At the r2SCAN level, YbH4P2 in I41/amd (remark: 4f levels left out) shows a mh* (harmonic average over directions) of 0.656 m_0.

At the HSE06+D3 level, Mo3Se4Te2 in P3m1 (pressure: 4 GPa) shows a volume of 20.5 Å³ per atom.

According to MACE-MPA-0 (machine-learned potential), Hg2Zn6S7Se in P3m1 has a ΔEf of -0.61 eV atom⁻¹.

According to GW (G0W0 from PBE), C5H4Br2OS2 in C2/c has a calculated minimum direct band gap of 4.404 eV.

At the PBEsol+DMFT level, HfRhIn5 in P4/mmm (pressure: 2 GPa) shows a largest local d moment surviving at long times in the paramagnet of 0.032 Bohr magnetons, a largest instantaneous d-shell moment m_inst of 1.109 Bohr magnetons and a mass enhancement m*/m of 1.018.

According to PET-OMAD-S (machine-learned potential), Zr5MoSi4 in P4/m (remark: without LO-TO splitting) has a highest Γ-point phonon frequency of 410 1/cm.

According to r2SCAN, Zr2Mo2C3N in R-3m has a ρ of 7.623 g/cm^3, a mean nearest-neighbour distance of 2.229 Å, an a of 3.195 Å, a lattice constant c of 31.37 Å and an average distance from the Mo site to its 6 nearest neighbors of 2.209 Å.

According to PBEsol, Ni2AgCu5 in C2/m (-2% isotropic strain within the (010) plane) has a spin polarisation in the vicinity of the Fermi level of -7.38 %, a largest on-site spin moment of 0.116 Bohr magnetons and a mean biaxial stress (tension positive) of -5.574 GPa.

According to r2SCAN-L, TeSe in P1 (remark: doubtful: it relaxed to a cell whose proportions differ from the given one's by over 8%) has a calculated minimum direct band gap of 0.933 eV. Experiment gives Se0.5Te0.5 (alloy, P3121) an optical gap of 0.75 eV (approximate, nominal composition, optical absorption).

According to PET-MAD-S 1.6 (machine-learned potential), Cd3SnSe2Te2 in R3m has a min. optical phonon freq. at Γ (imag. as negative) of 32.72 1/cm.

At the PET-OMat-S (machine-learned potential) level, NiCu3Al3 in R3m shows a ΔEf of -0.18 eV atom⁻¹.

At the r2SCAN level, InS in P41212 shows a median energy of optical excitations of 4.840 eV.

At the r2SCAN level, Au2O in Imma shows a ρ of 12.98 g/cm^3.

According to PET-MAD-S 1.6 (machine-learned potential), Lu3Bi3Al2N in Fmm2 has a ΔEf of -0.41 eV atom⁻¹.

At the TASK level, C8O4Se2 in Pca21 shows a mh* (harmonic average over directions) of 1.849 m_0.

At the MACE-MPA-0 (machine-learned potential) level, SrAuO2 in R-3m shows a min. optical phonon freq. at Γ (imag. as negative) of 82.02 1/cm.

According to MACE-MPA-0 (machine-learned potential), TiFe4In in F-43m has a bulk modulus B0 of 145 GPa.

At the HSE06 level, Sc4SiSe2S in Pmmm shows a near-Fermi-level density of states (DOS, window half-width ≈ 0.4 eV) of 0.321 states/eV per atom.

At the r2SCAN+D3(BJ) level, TaSn2Se6 in C2/m shows an a of 16.95 Å, a unit-cell parameter b of 3.694 Å, a lattice constant c of 7.609 Å, a ρ of 6.367 g/cm^3, a mean nearest-neighbour distance of 2.632 Å and an angle β between the conventional lattice vectors a and c of 102.4 deg.

At the rVV10 level, FePt2Pd in Pmmm shows a ΔEf of -0.14 eV atom⁻¹.

According to EAM (force field), Co4Cu5Ni in P2/m (uniaxially strained by -0.8% along [100]) has a volume of 11.4 Å³ per atom.

At the PBEsol level, Al5PAs3Sb in C222 (C2 configuration, 40% heteroatomic pairs) shows a polycrystalline longitudinal elastic wave velocity vl of 5.765 km s⁻¹, a transverse acoustic velocity vT in polycrystalline form of 3.232 km s⁻¹ and a θD^el of 373.9 K.

According to SevenNet-l3i5 (machine-learned potential), Fe10SnGe in C2/m has a min. optical phonon freq. at Γ (imag. as negative) of 25.21 1/cm.

At the r2SCAN level, Sr2AuAsO6 in C2/m shows a calculated minimum direct band gap of 1.933 eV.